Computed values

- NiFe₃ in R3̄m: DFT (LDA) magnetic moment 1.99 μB per atom
- NbCoSe₂ in P4̄m2, +1.2% biaxial strain parallel to (001): DFT-HSE06 magnetic moment 0.20 μB per atom
- Ti₂ZrMoS₈ in P2/m, -0.75% [100] uniaxial strain: rVV10 magnetic moment 0.06 μB per atom
- LiNiI₄ in P2/m: rev-vdW-DF2 magnetic moment 0.15 μB per atom